Computed values

## Mg6CuGa2 [P-62m]
DFT (r2SCAN) results
minimum Mg–Cu interatomic distance: 2.63 Å
minimum Mg–Ga interatomic distance: 2.87 Å

## Tl2SeBr2Cl4 [I4/mmm]
r2SCAN+rVV10 results
electron band mass: 0.48 m_0